First-principles data

## Y2RhSi2 (C2/m, no. 12), dilute solid solution of arsenic
r2SCAN results
remark: it replaces Si
enthalpy of solution at saturation: 0.92 eV
solute relaxation volume: 0.8 Å³ per solute atom